Computed values

[HSE06 on r²SCAN geometries] silicon carbide in P6₃mc, substitutional Al on the Si site at the C core of the basal 90° Shockley partial dislocation, 4H polytype, Burgers vector 1/3⟨1-100⟩, line along ⟨11-20⟩, glide plane (0001), core structure: glide set, with the single-period reconstruction, one defect per 12.3 Å of line (remark: the same calculation in r2SCAN missed its lab check in Si): dislocation binding energy of the defect with charge -1, positive if attractive = 0.47 eV
[r2SCAN] silicon in Fd3̄m, Si-site Zr impurity at the Frank partial bounding an extrinsic stacking fault, Burgers vector 1/3⟨111⟩, line along ⟨110⟩, fault plane (111), core structure: 5/7 ring, with every atom fourfold, one defect per 15.4 Å of line (remark: this method missed its lab check): defect–dislocation binding energy at EF = EV + 0.16 eV, positive for attraction = 2.22 eV, defect–dislocation binding energy at EF = EV + 0.42 eV, positive for attraction = 2.22 eV